non-crystalline InGaZnO$_4$, Zn atom (bonded to 4 O; 4.00 Å from the defect) at an O vacancy holding one H (charge -1; as H on metal; the missing O was bonded to 1 In, 1 Ga and 2 Zn; nearest metals Ga at 1.7 Å, Zn at 2.0 Å, Zn at 2.4 Å, In at 3.1 Å and Ga at 3.2 Å); r²SCAN (remark: not checked against measurements; a learned potential made the glass; it may ionize in a larger cell; metals trap two of the electrons, and in HSE06 such forms are almost never as stable as charge +1; without the cell's charged background, about 0.2 eV higher per unit of positive charge; with the core hole its sign may differ); initial-state Zn 1s binding energy relative to the average for zinc in the defect-free film: -0.32 eV; ΔE$_B$(Zn 1s, initial state) with respect to the same site in the defect-free cell: 0.17 eV